Computed values

- α-quartz SiO$_{2}$(10$\bar{1}$0) with 7.6 vicinal silanols per nm², etch step (*O)SiF3 + H2O(g) → *OH + SiF3(OH)(g) (H2O breaking the last Si-O back bond; once the site has reacted with 2 HF), 1.31 nm² cell: r2SCAN+rVV10 pre-reaction highest occupied energy level of the slab with respect to vacuum -8.33 eV, vacuum-aligned LUMO level of the starting slab -2.16 eV, outward dipole moment of the cell at the TS relative to the unreacted surface -0.38 e Å